* ZnCoSi (P2_1/m): SevenNet-0 (machine-learned potential) formation energy -0.32 eV/atom
* AlAg2NaF6 (R-3): PBEsol static dielectric constant 10.1
* VBi2SbO8 (I-4), at 20 GPa: AM05+U calculated band gap 1.84 eV
* YNiAs (P63/mmc): HSE06 lowest optical phonon at the zone centre (negative if imaginary) 79.08 cm⁻¹